Crystal, Space group, Theory, Remark, Result
Cu3Ge, I4/mmm, DFT (r2SCAN), -, ρ 8.86 g/cm^3; decomposition energy (negative if stable) 34 meV atom⁻¹; atomization energy per atom 3.85 eV/atom; Fermi-level density of states 0.26 per eV per atom
Gd7ScSi6O24, R3, DFT (r2SCAN), -, ρ 5.87 g/cm^3; decomposition energy (negative if stable) 57 meV atom⁻¹; atomization energy per atom 6.82 eV/atom
Ti₃AlNdPb₃O₁₂, "R3c, no. 161", hybrid DFT (HSE06), 4f levels left out, calculated E_gap with SO coupling 2.89 eV
cesium samarium sulfide (CsSmS₂), "P6₃/mmc, no. 194", DD-r2SCANH, 4f levels left out, calculated VBM–CBM gap 3.76 eV